Calculated properties

formula; case; theory; remark; result
amorphous SiO2 with 4.1 F per nm²; "etch step (*O)2SiF2 + HF(g) + NH3(g) → (*O)SiF3 + *OH + NH3(g) (HF breaking the Si-O back bond, with NH3 as the proton's relay; once the site has reacted with 1 HF), at the Si that starts bonded to F at 1.56, F at 1.57, O at 1.60 and O at 1.60 Å, whose 1.60 Å bond breaks, 1.45 nm² cell"; transition-state theory on r²SCAN+rVV10; "this method missed its lab check on barriers; one patch of a glass that a learned potential made; one site of one small amorphous model; the products lie above the transition state; the surface is metastable, as it has a lower form"; "common logarithm of the rate constant in s⁻¹ at 25 °C for barrier crossing from an intermediate 9.8; common logarithm of the rate constant in s⁻¹ at 250 °C for barrier crossing from an intermediate 11.5"
bare Ge(100), with buckled dimers (p(2×2)); reaction AlCl3 → AlCl2* + Cl* (dissociative adsorption), 1.28 nm² cell; transition-state theory on rev-vdW-DF2//r²SCAN+rVV10; "r2SCAN+rVV10 missed its lab check on barriers; the saddle may be that of another motion"; "log₁₀ of the first-order rate constant for reaction from the adsorbed state, in s⁻¹, at 100 °C 5.9; log₁₀ of the first-order rate constant for reaction from the adsorbed state, in s⁻¹, at 200 °C 7.4; log₁₀ of the first-order rate constant for reaction from the adsorbed state, in s⁻¹, at 300 °C 8.3; log₁₀ of the first-order rate constant for reaction from the adsorbed state, in s⁻¹, at 400 °C 9.0"
β-Si3N4(0001) surface with 6.0 OH/nm² and 6.0 NH/nm²; reaction O-H* + ZnEt2 → O-ZnEt* + C2H6 (first ligand exchange), slab model with a 1.50 nm² lateral cell; transition-state theory on HSE06-D3(BJ)//r²SCAN+rVV10; r2SCAN+rVV10 missed its lab check on barriers; "log₁₀ of the first-order rate constant for reaction from the adsorbed state, in s⁻¹, at 100 °C 3.7; log₁₀ of the first-order rate constant for reaction from the adsorbed state, in s⁻¹, at 200 °C 5.6; log₁₀ of the first-order rate constant for reaction from the adsorbed state, in s⁻¹, at 300 °C 6.9; log₁₀ of the first-order rate constant for reaction from the adsorbed state, in s⁻¹, at 400 °C 7.8"